Within r2SCAN, ScRuIn (space group I4mm, No. 107) is found to have a band gap pressure coefficient of 5.6 meV/GPa, a calculated band gap volume deformation potential of -0.68 eV, a calculated volume deformation potential of the minimum direct band gap of -0.47 eV and a bulk modulus B of 123 GPa. Sm(HCO$_{2}$)$_{3}$ (space group R3m, No. 160) was studied in r2SCAN (remark: 4f levels left out), where its band gap pressure coefficient equals -15.8 meV/GPa, its calculated band gap volume deformation potential equals 1.39 eV, its calculated volume deformation potential of the minimum direct band gap equals 1.38 eV and its bulk modulus B equals 87.7 GPa. Gd$_{5}$Lu$_{3}$O$_{12}$ (space group I2$_{1}$2$_{1}$2$_{1}$, No. 24) was studied in r2SCAN, where its band gap pressure coefficient equals 7.2 meV/GPa, its calculated band gap volume deformation potential equals -1.06 eV, its calculated volume deformation potential of the minimum direct band gap equals -1.26 eV, its normalized volume derivative of the magnetic moment, (V/M)(dM/dV) equals 0.02 and its bulk modulus B equals 148 GPa. Within r2SCAN, SrZnOSe (space group P6$_{3}$mc, No. 186) is found to have a band gap pressure coefficient of 66.7 meV/GPa, a calculated band gap volume deformation potential of -4.12 eV, a calculated volume deformation potential of the minimum direct band gap of -4.12 eV and a bulk modulus B of 61.8 GPa.